Simulation summary

At the r2SCAN meta-GGA level, an In atom (bonded to 6 O; 2.86 Å from the defect) at interstitial H (charge -1; as a hydroxyl; nearest metals Zn at 2.5 Å, Ga at 2.6 Å, Zn at 2.6 Å, Ga at 2.8 Å and In at 2.8 Å) in amorphous InGaZnO4 (cooled at 270 K/ps) (remark: such values missed their lab check, which had only other elements; a learned potential made the glass; it may ionize in a larger cell; metals trap two of the electrons, and in HSE06 such forms are almost never as stable as charge +1; the sign means little, as η is near 1) shows a ¹¹⁵In NQCC (C_Q) of -165 MHz and a η_Q of 0.95.

At the PBEsol ΔSCF on r²SCAN+rVV10 geometries level, a surface O atom (bonded to Si, and to Si of the adsorbate; 0.3 Å below the adsorbate-free surface's top heavy atom; one of 2 alike) beside the adsorbed product of the step O-H* + O-Si(nPr)Cl2* → (O)2Si(nPr)Cl* + HCl (earlier: Si(nPr)Cl3 binds at O-H and loses Cl as HCl) on non-crystalline SiO2 carrying 4.1 OH per nm² of surface (adsorption density 0.69 nm⁻²) (remark: its lab check passed, but had no case like this; one small patch, and a learned potential made the glass; the surface is metastable, as it has a lower form; the product may have lower forms) shows a binding energy E_b of the oxygen 1s level with respect to the vacuum level of the surface without adsorbates (calibrated to one measured line) of 538.25 eV and an O 1s relative binding energy (substrate line set to zero) of 0.08 eV.

At the r²SCAN+rVV10 level, initially bare amorphous HfO2, after adsorbing 10.0 HBr per nm² (1.20 nm² cell) (remark: a rebuilt layer, which a real surface needn't reach; one patch of a glass that a learned potential made) shows a mean Bader charge of lifted surface Hf bonded to 6 Br from the added atoms, before modification of 2.67 e and a mean Bader charge after the modification, lifted surface Hf bonded to 6 Br of the added atoms of 2.31 e.